* amorphous SiO2 with 4.1 OH per nm², band of the bend of OH bonded to Si (mixed with the motion of the slab's own bonds; Si-O stretch of OH bonded to Si; the 2nd highest in wavenumber of 3 such; one mode per cell) at the reacting site before the step O-H* + SiMe2(NMe2)2 → O-SiMe(NMe2)2* + CH4, 1.5 nm² cell: DFT (PBEsol) (remark: not checked against measurements; one small patch, and a learned potential made the glass; less sure, as it couples to atoms that were held; rough, from few k-points) infrared intensity (per cell, summed over both in-plane directions) 190 km/mol